MgPt7 in Fm-3m, cubic, Fe dopant on a Pt site (Fe_Pt) (next to 12 Pt), doped with 3.57% iron by LDA => density of states N(E) averaged over approximately E_F ± 0.4 eV 0.940 states/eV per atom, spin polarization ratio near the Fermi energy 2.64 %, M_tot per cell 3.585 Bohr magnetons, maximum spin magnetic moment on a single atom 2.903 Bohr magnetons
Fe2PtNi in I4/mmm, tetragonal, (100) facet, slab thickness = 3.6 Å by r2SCAN+rVV10 (remark: doubtful: it includes the strain energy of another functional's geometry) => γ_surf 2.6 J/m2
orthorhombic perovskite LaGaO3 by mBEEF (remark: doubtful: it includes the strain energy of another functional's geometry) => formation energy -3.0 eV/atom
NiPd3Ge4 in Cc by r2SCAN+rVV10 => density of states N(E) averaged over approximately E_F ± 0.4 eV 0.287 states/eV per atom
CsRbPdSe2 in Imm2, orthorhombic, (100) facet, slab thickness = 7.6 Å by PBEsol => ionization potential (IP) 2.8 eV
Cd8S5SeTe2 in Pmm2, orthorhombic by SevenNet-0 (machine-learned potential) => average volume per atom 29 Å3/atom
W2AlGe3 in Amm2, orthorhombic by PET-OMAD-S (machine-learned potential) => shear modulus (VRH average) 125.2 GPa, Young's modulus E in the Hill approximation 304.5 GPa, highest Γ-point phonon frequency of the simulation cell 344.5 cm^-1, ΔH_mix relative to WGe2 (I4/mmm) and WAl2 (I4/mmm) -48.74 meV/atom, Poisson's ratio (Voigt–Reuss–Hill average) 0.216, longitudinal sound velocity v_l (polycrystalline) 5.506 km/s
AuAl in I4/mcm, tetragonal, (110) facet, slab thickness = 12.3 Å by PBEsol+D3(BJ) => calculated band gap E_g 0.0 eV; vs experiment: bulk AuAl (phase not stated): band gap 0 eV (metallic, no gap)
LaZn2GaAl, (100) film, about 10 Å thick ({100} on the underlying tetragonal axes), with In for the outermost Al by HSE06 (remark: doubtful) => density of states N(E) averaged over approximately E_F ± 0.2 eV 0.463 states/eV per atom
CdHgZnS3 in P1, triclinic by rev-vdW-DF2 => lattice constant a 4.105 angstrom, length of lattice vector b 6.594 angstrom, unit-cell parameter c 10.01 angstrom
K2NaBi in P63/mmc, hexagonal, neutral missing Bi atom (v_Bi), 32-atom supercell, elemental reference states by HSE06 (remark: doubtful: it includes the strain energy of another functional's geometry) => defect formation enthalpy ΔH_f 2.6 eV
Ti2CO, (110) film, about 8 Å thick, with Mn for the outermost Ti by HSE06 (remark: doubtful: the result may owe much to the strain of another method's geometry) => net spin moment 0.7 μB per atom